Calculated properties

- AuAg₂K₃As₂ [P1]: HSE06 formation enthalpy -0.46 eV per atom
- Ga₇N₂P₅ [I4̄m2]: PET-OMat-S (machine-learned potential) formation enthalpy -0.29 eV per atom
- RuBeSi [I4mm]: RPA@r²SCAN formation enthalpy -0.56 eV per atom
- ordered Ba₀.₅Ca₀.₅Mg₂Bi₂ [Cmme]: PBEsol formation enthalpy -0.54 eV per atom
- CsPCl₆ [F4̄3m]: PBEsol formation enthalpy -1.05 eV per atom
- zinc oxide (ZnO) [Pm3̄m]: RPA@r²SCAN formation enthalpy -0.99 eV per atom [expt.: ZnO (phase not stated): formation enthalpy = -84 kcal/mol (fused)]
- PtEu [Cmcm]: optPBE-vdW (remark: doubtful: it includes the strain energy of another functional's geometry) formation enthalpy -1.05 eV per atom
- GaNiIrCd [F4̄3m]: r²SCAN-L formation enthalpy -0.08 eV per atom
- Ti3TaIn2C2 [P3m1]: SCAN (remark: doubtful: it includes the strain energy of another functional's geometry) formation enthalpy -0.75 eV per atom
- Pd2AuSn [P4/mmm]: TM formation enthalpy -0.44 eV per atom
- Rh₅Ni₃Nb₄ [Pm]: r2SCAN formation enthalpy -0.26 eV per atom
- Mo₅Ru₄Nb [P4/mmm]: PET-OMat-S (machine-learned potential) formation enthalpy 0.21 eV per atom
- CdCu₂SiS₄ [Ama2]: r2SCAN formation enthalpy -0.50 eV per atom
- BiLaS [P4/nmm]: HSE06 (remark: doubtful: it includes the strain energy of another functional's geometry) formation enthalpy -1.65 eV per atom
- CoIr₅Ta₂ [Amm2]: PET-OMat-S (machine-learned potential) formation enthalpy -0.60 eV per atom
- C6HCl2N3O6 [C2]: rVV10 formation enthalpy -0.15 eV per atom
- CdLi₂GeSe₂Te₂ [Ama2]: PBEsol formation enthalpy -0.48 eV per atom
- Sc₂KRbSb₂O [I4mm]: WC (remark: doubtful: it includes the strain energy of another functional's geometry) formation enthalpy -1.39 eV per atom
- Mn₂GeSe₄ [I4̄2m]: PBEsol formation enthalpy -0.28 eV per atom
- ordered W₀.₅Mo₀.₅STe [P3̄m1]: r²SCAN+D3(BJ) formation enthalpy -0.55 eV per atom
- UAs [Pm-3m]: HSE06 formation enthalpy -1.17 eV per atom [expt.: UAs (Fm-3m): formation enthalpy = -1.2142 eV/atom (298 K)]
- ordered Zn₀.₃₇₅Cd₀.₆₂₅Se₀.₅Te₀.₅ [Cm]: PBEsol formation enthalpy -0.45 eV per atom
- Ag2Cu5 [I4/mmm]: r²SCAN+rVV10 formation enthalpy 0.06 eV per atom
- HfAuAg4 [F-43m]: PET-MAD-S 1.6 (machine-learned potential) formation enthalpy 0.06 eV per atom